DFT results

## CaBiAsO6 [P312, No. 149]
r²SCAN results
effective mass of electrons: 0.45 mₑ

## Ga2SeTe2 [Imm2]
GGA-PBEsol results
θD from elastic constants: 193.3 K

## Cs3Au3P2 [R-3m, No. 166], [11-20] axis strained uniaxially by +0.75%
SCAN+rVV10 results
computed smallest valence-to-conduction band gap at the same k-point: 1.436 eV

## Ba4AsSe2F [P2/m, No. 10]
r²SCAN results
minimum optical phonon frequency ω_min at the Γ point (imaginary modes negative): -77.58 cm-1